First-principles data

Crystal	System	Theory	Remark	Ground-state q_Bader(Cl) [e]	Bader atomic charge q(Cl) in the core-hole final state, hole charge counted [e]	Increase in the adsorbate's Bader electron population with the core hole (an overestimate of the charge transfer)
bare MgO(100)	Cl atom (bonded to Mg of the surface) of the adsorbed product of the step TiCl4 → TiCl3* + Cl*, coverage 0.71 per nm²	r2SCAN on r2SCAN+rVV10 geometries	the product may have lower forms	-0.86	0.01	0.12